CdGaSbSe in R3m, rhombohedral (biaxial ε∥ = -3%, (0001) plane) was studied in r2SCAN0, where its calculated minimum direct band gap equals 1.635 eV.
Within PBE0, the barium magnesium selenide BaMg3Se4 in P6_3/mmc, hexagonal is found to have a calculated minimum direct band gap of 3.140 eV.
Within DD-RSH-CAM, Ca2MgO6Te in C2/m, monoclinic is found to have a calculated minimum direct band gap of 6.946 eV.
Within hybrid DFT (HSE06), SrMn2Bi2 in I4/mmm (at 0.5 GPa) is found to have a calculated minimum direct band gap of 0.946 eV and a maximum local spin moment of 4.568 μ_B.
Within MVS, ordered Mg0.75Zn0.25O in C2/m, monoclinic (under 6 GPa) is found to have a calculated minimum direct band gap of 5.140 eV.
Within DFT (PBEsol), GeLi2MoN4 in I-4, tetragonal (ε_biax = +2% in the (001) plane, all other strains zero) is found to have a calculated minimum direct band gap of 1.589 eV.
ordered Mg0.5Cd0.5GeP1.5As0.5 in P1, triclinic was studied in B1WC, where its calculated minimum direct band gap equals 1.898 eV.
Within hybrid DFT (HSE06), the magnesium indium aluminum selenide MgInAlSe4 in I-4, tetragonal is found to have a calculated minimum direct band gap of 2.879 eV.
CaCO3 in Imm2 was studied in DFT (LDA), where its calculated minimum direct band gap equals 4.878 eV.
wurtzite BeSe in P6_3mc, hexagonal was studied in DFT (PBEsol), where its calculated minimum direct band gap equals 3.995 eV. Measurements on BeSe (zincblende, F-43m) find a smallest direct gap of 5.5 eV (direct gap at zone centre).
Ca2TaNO3 in Cmcm (on the lattice of Sr2TaNO3) was studied in DD-r2SCANH, where its calculated minimum direct band gap equals 2.535 eV.
the barium magnesium titanium selenide BaMgTiSe4 in P4/nbm, tetragonal was studied in hybrid DFT (HSE06), where its calculated minimum direct band gap equals 3.089 eV.